Calculated properties

trigonal YScGaN₃ [P3m1, No. 156]; r2SCAN; single-crystal elastic constant C13: 95.78 GPa; single-crystal elastic constant C33: 396.9 GPa; single-crystal elastic constant C44: 83.86 GPa; Voigt-Reuss-Hill Poisson ratio ν_VRH: 0.316; vL (polycrystal): 7.286 km/s; transverse acoustic velocity vT in polycrystalline form: 3.777 km/s